{"formula": "w-AlN:In with In at 16.7% of cation sites", "case": "(0001) growth plane, -2% biaxial strain, one quasi-random Al40In8N48 simulation cell, free of domain walls", "xc": "r2SCAN+rVV10", "remark": "this method missed its lab check", "effective thin-film piezoelectric coefficient d33,f (substrate-clamped, along the surface normal) [pm/V]": 2.56}
{"formula": "LuRuB4", "sg": "Pbam", "case": "geometry optimized at the r²SCAN level, axis convention c < a < b", "xc": "r2SCAN with spin–orbit coupling", "specific Sharvin conductance, (001) plane [×10¹⁵ S/m²]": 0.223, "specific Sharvin conductance, (100) plane [×10¹⁵ S/m²]": 0.265, "specific Sharvin conductance, (010) plane [×10¹⁵ S/m²]": 0.248, "specific Sharvin conductance, (110) plane [×10¹⁵ S/m²]": 0.266, "specific Sharvin conductance, (101) plane [×10¹⁵ S/m²]": 0.246, "specific Sharvin conductance, (011) plane [×10¹⁵ S/m²]": 0.231}
{"formula": "gas-phase dissociative ionization e⁻ + Ru(allyl)2 → Ru(allyl) + allyl⁺ + 2 e⁻", "xc": "ωB97M-V//ωB97X-D3(BJ)", "remark": "not checked against measurements; unsure, as CCSD(T) disagrees; a ground state's spin is unsure", "thermochemical threshold Eth(0 K) [eV]": 11.07}
{"formula": "clean copper (111) surface", "case": "reaction iPrOH → C3H7O* + H* (by C-H scission; iPrOH = isopropanol), 0.88 nm² of surface per supercell", "xc": "optB88-vdW//r2SCAN+rVV10", "remark": "not checked against measurements", "energy change from isolated reactants to adsorbed products, surface annealed [eV]": 0.45}
{"formula": "amorphous InGaZnO_x (In/Ga/Zn molar ratio 4/1/1)", "case": "Zn atom (bonded to 4 O; 2.87 Å from the defect) at an O vacancy holding two H (charge 0; as two H on metals; the missing O was bonded to 3 In and 1 Zn; nearest metals In at 2.1 Å, In at 2.1 Å, In at 2.1 Å, In at 3.3 Å and In at 3.8 Å)", "xc": "r2SCAN", "remark": "such values missed their lab check; a learned potential made the glass; includes a lasting rearrangement of the glass", "electric quadrupole interaction constant C_Q(⁶⁷Zn) [MHz]": -23.8, "quadrupolar asymmetry": 0.45}
{"formula": "fluorinated ZnO(10-10) in the wurtzite structure, 11.9×10¹⁴ F/cm²", "case": "ligand transfer F* + SiCl4 → Cl* + SiFCl3, which hands Cl to a top Zn atom (originally bonded to 4 F and 1 O), periodic surface cell, 1.34 nm² in area", "xc": "rev-vdW-DF2//r2SCAN+rVV10", "remark": "not checked against measurements; the surface is metastable, as it has a lower form", "E_ads of the reactant prior to reaction (more negative = stronger binding) [eV]": -0.38, "reaction energy from the separated reactants to the separated products [eV]": -1.00, "final-state energy before desorption, relative to the separated reactants [eV]": -1.30, "E_des of the gaseous product [eV]": 0.30}
{"formula": "WOCl4(ads) → WCl4(ads) + O(ads) on Si-terminated tetragonal WSi2(112)", "xc": "optB88-vdW//rev-vdW-DF2", "remark": "the same calculation in rev-vdW-DF2 missed its lab check; the surface itself rearranges; a lower path, on which other bonds change too, may exist; a reactant or product has no intact minimum", "activation energy (Ea) relative to the adsorbed reactant state [eV]": 1.13, "transition-state energy referenced to the vapor-phase reactant [eV]": -1.28}
{"formula": "the gas-phase dissociation WOBr2⁻ → WOBr⁻ + Br", "xc": "ωB97M-V//ωB97X-D3(BJ)", "remark": "not checked against measurements; a ground state's spin is unsure", "ΔE_diss(0 K) [eV]": 4.06}
{"formula": "Ge_2Si≡Ge• near SiO2 on relaxed Si0.25Ge0.75(001)", "case": "0.5 Å into the Si0.25Ge0.75 from interface 2, total charge +1, reaction: Ge-H + H in a bond of the channel → bare Ge + H2", "xc": "HSE06", "remark": "one path at one site in one model; this method missed its lab check", "forward activation energy [eV]": 1.42, "reverse barrier [eV]": 0.73, "energy difference between final and initial states, E_f − Ei [eV]": 0.69}
{"formula": "Ta((CH3)3CN)(N(CH3)2)3 adsorbed on Al-terminated Al3Ta(110)", "xc": "rev-vdW-DF2", "smallest bond length between Ta of the adsorbate and Al of the surface [angstrom]": 2.88, "shortest bond between an Ta atom of the adsorbate and an Ta atom of the surface [angstrom]": 2.96, "smallest bond length between N of the adsorbate and Al of the surface [angstrom]": 1.97, "longest C–C bond in the adsorbed species [angstrom]": 1.55, "longest intra-adsorbate Ta-N bond length [angstrom]": 2.34, "longest intra-adsorbate C-N bond length [angstrom]": 1.50}
{"formula": "zinc-blende GaAs", "case": "K_Ga defect, RTA at 300 K, 1×10²⁰ cm⁻³ defects in the -2 charge state, K displaced from the lattice site on relaxation, without phonon–carrier scattering", "xc": "HSE06 (partly with r2SCAN force constants) + T-matrix and Boltzmann transport", "remark": "the same calculation in r2SCAN missed its lab check on dopants that give free carriers; the defect's scattering is probably a little low; from a small supercell, whose images affect the defect strongly; rough, as an atom is too loosely held to be harmonic", "phonon frequency at 50% cumulative lattice thermal conductivity [THz]": 1.8, "MFP below which phonons contribute 50% of the lattice thermal conductivity [nm]": 67}
{"formula": "Ta2O5 glass", "case": "reaction Ta-O + HF → Ta-F + H-O of one molecule with one Ta-O bond, one representative bond, d(Ta–O) = 2.07 Å, forming ∠Ta–O–Ta = 106° and 106°, attacked Ta bound to 6 O, leaving O to 3 Ta", "xc": "r2SCAN+rVV10", "remark": "this method missed its lab check on reaction energies; a learned potential made the glass; other bonds change too; the search is unsure in glasses with a metal; the attacked bond doesn't fully break", "reaction free energy (25 °C, 1 bar of each gas) [eV]": 0.92, "reaction free energy (400 °C, 1 bar of each gas) [eV]": 1.51, "reaction free energy (900 °C, 1 bar of each gas) [eV]": 2.29}
{"formula": "α-quartz SiO2", "case": "Al_Si–F_O complex, charge +1, spin 1/2, about C1 symmetry, nucleus: Al with 3 O at 1.65 to 1.72 Å and 1 F at 1.81 Å, part of the defect, 1.72 Å from the atom with the most spin", "xc": "PBEsol on HSE06 geometries", "remark": "HSE06, which gave the structure, may spread the hole too far", "aluminum-27 nuclear quadrupole coupling eQV_zz/h [MHz]": -17.8, "Voronoi spin population of the atom [electrons]": -0.006}
{"formula": "wurtzite-type ZnS", "case": "σij = 0 for all components", "xc": "r2SCAN", "remark": "not checked against measurements", "ε⊥(0) relative to c at fixed strain": 8.24, "εzz (static, z ∥ c) at constant strain": 8.76, "optical dielectric constant normal to the c-axis": 5.35, "high-frequency dielectric constant parallel to the c axis": 5.46}
{"formula": "wurtzite AlN", "sg": "P63mc", "case": "interstitial Mo, neutral, 1e20 defects/cm³, averaged over directions", "xc": "PBEsol (partly with r2SCAN force constants) + T-matrix and Boltzmann transport", "remark": "the same calculation in r2SCAN missed its lab check; from a small supercell, whose images affect the defect strongly", "suppression of the phonon thermal conductivity at 300 K [%]": 64, "excess thermal resistivity at 300 K [m K/kW]": 5.8}
{"formula": "2L α-In2Se3 (tetrahedral sides outward, AbBcA/BaCcB → AbBcA/CbAaC sliding)", "case": "in-plane lattice strained +1% along both axes, site letters run upward, cations lowercase and anions uppercase", "xc": "optB86b-vdW", "remark": "the same calculation in r2SCAN+rVV10 missed its lab check; sensitive to the choice of valence shells", "shear domain wall width (Frenkel-Kontorova model) [nm]": 3.09}